crystal & space group & theory & result \\
\hline
GdNiPd3In & R3m & PBEsol & lattice constant a 5.316 Å; lattice constant c 12.32 Å; density 10.74 g/cm³; mean distance to the nearest neighbour 2.690 Å \\
ZnFe$_3$ & Immm, orthorhombic & LDA & net magnetic moment 1.56 μB per atom \\